At the rev-vdW-DF2//r²SCAN+rVV10 level, the reaction Mo(CO)6 → Mo(CO)5* + CO* at a full inhibitor layer of (dimethylamino)trimethylsilane (bound by SiMe3(NMe2) → SiC5H14N* + ½ H2; 2.0 per nm²), less one molecule per cell, on bare Mo(110) (1.54 nm² cell) (remark: not checked against measurements; from a constrained structure, not a true saddle) shows a transition-state energy relative to the separated reactants of -5.36 eV and a change in transition-state energy due to the inhibitor (inhibited − uninhibited, most favorable site on each) of -0.74 eV.